Calculated properties

At the r2SCAN with HSE06 band edges level, a Mn-on-B substitution in c-boron nitride (dopant-favourable growth limit, (Δμ_Mn, Δμ_B) = (-0.43, -1.6) eV with respect to the elements) (remark: not checked against measurements) shows a ΔEf(q = +2) with the Fermi energy at the VBM of 2.39 eV, a ΔEf(q = +1) with the Fermi energy at the VBM of 3.27 eV, a ΔEf(q = 0) with the Fermi energy at the VBM of 5.57 eV, a ΔEf(q = -1) with the Fermi energy at the VBM of 8.87 eV and a defect formation energy with EF halfway between the VBM and CBM of 5.57 eV. According to RPBE//rev-vdW-DF2, adsorbed NH₂ on Rh(211) with preadsorbed NH at 9.4 per nm² (supercell area of 1.07 nm²) (remark: the same calculation in rev-vdW-DF2 missed its lab check on clean surfaces) has a formation energy relative to NH₃(g) and H₂(g) of 0.52 eV and an adsorption energy penalty vs. the clean surface (positive = weaker binding) of 1.04 eV. According to DFT-HSE06, a defect pair of a Sc-on-Ga substitution and a Mn-on-Ga substitution in alpha-gallium(III) nitride (charge 0, spin 2, about Cs symmetry, nucleus: Mn with 4 N at 1.92 to 2.04 Å, part of the defect and with the most spin) (remark: transition-metal guests' couplings missed their lab check; the orbital term is left out, and may be large) has a lowest-magnitude ⁵⁵Mn principal HFCC Aii of -54.6 MHz, a ⁵⁵Mn principal hyperfine coupling constant of intermediate magnitude of -110 MHz, a ⁵⁵Mn principal hyperfine coupling constant (largest in magnitude) of -130 MHz and a core-polarization contribution to the ⁵⁵Mn isotropic hyperfine constant of -234 MHz. According to r2SCAN+rVV10, one Ar atom in amorphous GeSe network (at one cell's bottleneck, in a ring of 10 Ge and 6 Se atoms, centred 2.32 Å from the nearest atom of the undisturbed glass, closest contact Ar to Se 2.97 Å) (remark: a learned potential made the glass; the top is approximate, as no saddle converged) has a length of the activated jump of 9.4 Å, a maximum displacement of any glass atom between the initial and final states of the hop of 0.5 Å, a single-hop migration barrier from the shallower site (coarser settings) of 0.79 eV and an ETS − E(deeper site) for that single hop at coarser settings of 1.26 eV. According to PBEsol ΔSCF on r2SCAN+rVV10 geometries, an F atom (bonded to Ga of the surface) of reacted XeF2 (split into Xe (with no bond to the surface), F (on Ga) and F (on As)) on clean GaAs(110) surface (surface concentration Γ = 0.74 nm⁻²) (remark: its lab check passed, but had no case like this; other products may be lower) has a F 1s binding energy (referenced to the vacuum level of the adsorbate-free surface, calibrated to one measured line) of 688.21 eV. At the DFT-r2SCAN level, an O atom (bonded to 2 In and 2 Zn; 3.36 Å from the defect) at an O vacancy with one H 3.7 Å away (charge +1; as H on metal; the missing O was bonded to 3 In and 1 Zn; the metals nearest to the vacant site are Zn at 1.6 Å, In at 2.1 Å, In at 2.6 Å, Zn at 3.0 Å and In at 3.0 Å) in amorphous In-Ga-Zn oxide (In:Ga:Zn = 5:1:3) (remark: such values missed their lab check; a learned potential made the glass) shows an electric quadrupole coupling constant C_Q of the O-17 nucleus of 1.36 MHz and an EFG asymmetry parameter η of 0.44. At the one-shot HSE06 on r2SCAN+rVV10 orbitals and geometries level, a free-standing (011) film of 8 cation layers cut from non-polar orthorhombic (Pbcn) HfO2 (indexed on a 4.9 × 5.7 × 5.2 Å cell, with 3 H2O taken up on each face per 38 Å² cell) (remark: not checked against measurements; sensitive to the arrangement of H) shows an IE shift vs. bare film (from bulk Ev, avg. of both faces) of -1.31 eV. According to ωB97X-D3(BJ), the gas-phase oxidative addition Rh(EtCp)(CO) + CH3OH → RhH(CH3O)(EtCp)(CO) has a Hirshfeld charge on Rh in the product of 0.38 e.